Simulation summary

La2ScVS6 (P21/c), at 300 K by r2SCAN -> phonon frequency at which cumulative κ_lat reaches 50% of the total 49 cm-1, phonon frequency at which cumulative κ_lat reaches 90% of the total 185 cm-1
spinel Co3Se4 (Fd-3m), at 300 K by r2SCAN -> phonon frequency at which cumulative κ_lat reaches 50% of the total 60 cm-1, phonon frequency at which cumulative κ_lat reaches 90% of the total 145 cm-1
CaC2-type YC2, at 600 K by r2SCAN -> phonon frequency at which cumulative κ_lat reaches 50% of the total 103 cm-1, phonon frequency at which cumulative κ_lat reaches 90% of the total 152 cm-1
Na2Zn(PO4)(OH) (P21/c), at 300 K by r2SCAN -> phonon frequency at which cumulative κ_lat reaches 50% of the total 43 cm-1, phonon frequency at which cumulative κ_lat reaches 90% of the total 149 cm-1